DFT results

amorphous indium gallium zinc oxide with an atomic ratio of In:Ga:Zn = 1:4:1, Ga atom (bonded to 4 O; 3.89 Å from the defect) at an O vacancy (charge 0; the missing O was bonded to 3 Ga; nearest metals Ga at 1.2 Å, Ga at 1.7 Å, Ga at 3.0 Å, Zn at 3.1 Å and Ga at 3.5 Å) by r2SCAN (remark: such values missed their lab check; a learned potential made the glass) → quadrupole coupling C_Q of ⁷¹Ga -12.0 MHz, field-gradient asymmetry η 0.69
amorphous ternary oxide containing indium and gallium in a mole ratio of 1 to 5, Ga atom (bonded to 5 O; 3.59 Å from the defect) at an O vacancy holding one H (charge +1; as H on metal; the missing O was bonded to 3 Ga; nearest metals Ga at 1.8 Å, Ga at 2.0 Å, Ga at 2.1 Å, Ga at 3.1 Å and Ga at 3.6 Å) by HSE06 on r2SCAN geometries (remark: such values missed their lab check; a learned potential made the glass) → quadrupole coupling C_Q of ⁷¹Ga 27.6 MHz
amorphous form of Ga2O3, Ga atom (bonded to 5 O at 1.91 to 1.99 Å), quenched structure 8, no defects by r2SCAN (remark: such values missed their lab check; a learned potential made the glass) → quadrupole coupling C_Q of ⁷¹Ga 25.7 MHz, field-gradient asymmetry η 0.18
amorphous In-Ga-Zn oxide (In:Ga:Zn = 1:3:2), Ga atom (bonded to 5 O; to 4 O without the defect; 3.49 Å from the defect) at an O vacancy (charge +2; the missing O was bonded to 2 Ga and 1 Zn; nearest metals Ga at 1.9 Å, Zn at 2.6 Å, Ga at 2.6 Å, Ga at 3.3 Å and Zn at 3.4 Å) by HSE06 on r2SCAN geometries (remark: such values missed their lab check; a learned potential made the glass) → quadrupole coupling C_Q of ⁷¹Ga -8.9 MHz
amorphous ternary oxide containing gallium and zinc in a mole ratio of 2 to 1, Ga atom (bonded to 4 O at 1.81 to 1.92 Å), quenched structure 8, no defects by HSE06 on r2SCAN geometries (remark: such values missed their lab check; a learned potential made the glass) → quadrupole coupling C_Q of ⁷¹Ga -24.3 MHz
amorphous ternary oxide containing gallium and zinc in a mole ratio of 5 to 1, Ga atom (bonded to 5 O; to 6 O without the defect; 1.98 Å from the defect) at an O vacancy (charge +2; the missing O was bonded to 3 Ga; nearest metals Ga at 2.0 Å, Ga at 2.1 Å, Ga at 2.7 Å, Ga at 2.9 Å and Ga at 3.3 Å) by HSE06 on r2SCAN geometries (remark: such values missed their lab check; a learned potential made the glass; includes a lasting rearrangement of the glass) → quadrupole coupling C_Q of ⁷¹Ga -18.1 MHz
amorphous ternary oxide containing indium and gallium in a mole ratio of 1 to 2, Ga atom (bonded to 4 O; 3.86 Å from the defect) at interstitial H (charge -1; as a hydroxyl; nearest metals Ga at 2.5 Å, In at 2.7 Å, Ga at 2.8 Å, Ga at 3.0 Å and In at 3.1 Å) by LAK on r2SCAN geometries (remark: such values missed their lab check; a learned potential made the glass; metals trap two of the electrons, and in HSE06 such forms are almost never as stable as charge +1) → quadrupole coupling C_Q of ⁷¹Ga 23.4 MHz
amorphous indium gallium zinc oxide with an atomic ratio of In:Ga:Zn = 2:1:3, Ga atom (bonded to 4 O at 1.83 to 1.91 Å), quenched structure 3, no defects by r2SCAN (remark: such values missed their lab check; a learned potential made the glass) → quadrupole coupling C_Q of ⁷¹Ga 11.5 MHz, field-gradient asymmetry η 0.21
amorphous indium gallium zinc oxide with an atomic ratio of In:Ga:Zn = 4:1:1, Ga atom (bonded to 5 O; 2.47 Å from the defect) at an O vacancy holding two H (charge 0; as two H on metals; the missing O was bonded to 3 In and 1 Zn; nearest metals In at 2.2 Å, Zn at 2.2 Å, In at 2.3 Å, In at 2.5 Å and Ga at 3.2 Å) by r2SCAN (remark: such values missed their lab check; a learned potential made the glass) → quadrupole coupling C_Q of ⁷¹Ga 20.2 MHz, field-gradient asymmetry η 0.15
amorphous ternary oxide containing gallium and zinc in a mole ratio of 1 to 2, Ga atom (bonded to 6 O; to 5 O without the defect; 2.44 Å from the defect) at interstitial H (charge -1; as a hydroxyl; nearest metals Ga at 2.4 Å, Ga at 2.6 Å, Zn at 2.6 Å, Zn at 2.8 Å and Zn at 3.0 Å) by HSE06 on r2SCAN geometries (remark: such values missed their lab check; a learned potential made the glass; metals trap two of the electrons, and in HSE06 such forms are almost never as stable as charge +1; the sign means little, as η is near 1) → quadrupole coupling C_Q of ⁷¹Ga -15.5 MHz
amorphous ternary oxide containing indium and gallium in a mole ratio of 2 to 1, Ga atom (bonded to 4 O; 3.48 Å from the defect) at an O vacancy (charge 0; the missing O was bonded to 4 In; nearest metals In at 1.7 Å, In at 1.9 Å, In at 2.3 Å, In at 2.4 Å and Ga at 3.5 Å) by HSE06 on r2SCAN geometries (remark: such values missed their lab check; a learned potential made the glass; it may ionize in a larger cell; the sign means little, as η is near 1) → quadrupole coupling C_Q of ⁷¹Ga -19.8 MHz
amorphous indium gallium zinc oxide with an atomic ratio of In:Ga:Zn = 2:3:1, Ga atom (bonded to 4 O; 3.39 Å from the defect) at interstitial H (charge -1; as H on metal; nearest metals Zn at 1.6 Å, Zn at 1.8 Å, In at 2.6 Å, Ga at 3.1 Å and Ga at 3.4 Å) by r2SCAN (remark: such values missed their lab check; a learned potential made the glass; usually not the lowest form at this charge; includes a lasting rearrangement of the glass) → quadrupole coupling C_Q of ⁷¹Ga 15.4 MHz, field-gradient asymmetry η 0.28
amorphous ternary oxide containing indium and gallium in a mole ratio of 1 to 1, Ga atom (bonded to 5 O; to 4 O without the defect; 3.74 Å from the defect) at interstitial H (charge -1; as a hydroxyl; nearest metals In at 2.5 Å, In at 2.5 Å, In at 2.6 Å, In at 2.8 Å and Ga at 3.0 Å) by r2SCAN (remark: such values missed their lab check; a learned potential made the glass; metals trap two of the electrons, and in HSE06 such forms are almost never as stable as charge +1; includes a lasting rearrangement of the glass) → quadrupole coupling C_Q of ⁷¹Ga 16.2 MHz, field-gradient asymmetry η 0.66
amorphous indium gallium zinc oxide with an atomic ratio of In:Ga:Zn = 5:1:6, Ga atom (bonded to 4 O; 2.80 Å from the defect) at interstitial H (charge -1; as a hydroxyl; nearest metals Zn at 2.3 Å, In at 2.5 Å, Ga at 2.8 Å, In at 3.0 Å and Zn at 3.2 Å) by LAK on r2SCAN geometries (remark: such values missed their lab check; a learned potential made the glass; it may ionize in a larger cell; metals trap two of the electrons, and in HSE06 such forms are almost never as stable as charge +1; includes a lasting rearrangement of the glass) → quadrupole coupling C_Q of ⁷¹Ga -7.6 MHz
amorphous In-Ga-Zn oxide (In:Ga:Zn = 1:3:6), Ga atom (bonded to 4 O; 3.55 Å from the defect) at interstitial H (charge +1; as a hydroxyl; nearest metals Ga at 2.2 Å, Zn at 2.3 Å, Zn at 2.3 Å, Zn at 2.7 Å and Zn at 2.8 Å) by r2SCAN (remark: such values missed their lab check; a learned potential made the glass; includes a lasting rearrangement of the glass) → quadrupole coupling C_Q of ⁷¹Ga 17.1 MHz, field-gradient asymmetry η 0.39
a-InGaZnO4 (cooling rate 3 K/ps), Ga atom (bonded to 5 O; 3.37 Å from the defect) at an O vacancy with one H 2.2 Å away (charge -1; as H on metal; the missing O was bonded to 1 In, 1 Ga and 2 Zn; the metals nearest to the vacant site are Ga at 1.7 Å, Zn at 1.8 Å, Zn at 2.3 Å, In at 2.4 Å and Zn at 2.9 Å) by LAK on r2SCAN geometries (remark: such values missed their lab check; a learned potential made the glass; metals trap two of the electrons, and in HSE06 such forms are almost never as stable as charge +1) → quadrupole coupling C_Q of ⁷¹Ga -5.2 MHz